Crystal  Space group  Case  Method  Calculated E_g [eV]  observed
NiAuCuIn  P42/mmc  -  hybrid DFT (HSE06)  0.0  -
In2Au4BiSb  No. 38  1 + 1 superlattice  DFT (r2SCAN)  0.0  -
KAuAl2O4  No. 187  1 + 1 superlattice  hybrid DFT (HSE06)  2.2  -
RbKCu2C4  P-4m2  1 + 1 superlattice  PBE0-1/3  4.6  -
Lu2TaNbO8  No. 2  2 + 2 superlattice  DD-PBE0  5.9  -
Rh2PtTi4  R-3m  -  HISS+SOC  0.0  -
SrSe2Te  No. 113  -  HSEsol  1.7  -
Ba2Ca2Mg3Cd  Fmmm  1 + 1 superlattice  PBEsol+D3(BJ)  0.0  -
Pt2SnGeO2  No. 7  1 + 1 superlattice  DD-RSH-CAM  1.2  -
Hf6GeBi2  No. 174  -  vdW-DF-cx  0.0  -
Ag2AsPSe2  No. 31  2 + 2 superlattice  DFT (PBEsol)  0.0  -
CoAgCu4  No. 12  2 + 2 superlattice  hybrid DFT (HSE06)  0.0  -
antifluorite magnesium methanide  -  -  hybrid DFT (HSE06)  1.4  -
A15 V3Al  -  -  hybrid DFT (HSE06)  0.0  band gap = 0 eV (A15, a metal, no gap)
CdHgSe2  No. 115  1 + 1 superlattice  hybrid DFT (HSE06)  0.3  -
MnFeNi4Si2  P4/mmm  -  DFT (PBEsol)  0.0  -
NbVCr4  No. 216  1 + 1 superlattice  DFT (PBEsol)  0.0  -
LaWFe  Imma  -  DFT (r2SCAN)  0.0  -
FeRuNi2Au4  P4mm  1 + 1 superlattice  v2-sregTM  0.0  -
NbAsP  No. 8  -  r²SCAN+SOC  0.0  -
MgPb2SnSe2S2  No. 11  2 + 2 superlattice  hybrid DFT (HSE06)  0.9  -
Al2Te3  I41md  -  DD-PBE0  2.6  Al2Te3 (phase not stated): band gap = 2.5 eV
HfInN2  No. 129  2 + 2 superlattice  hybrid DFT (HSE06)  0.0  -
Ag2AlGaS4  No. 82  1 + 1 superlattice  SCAN0  3.6  -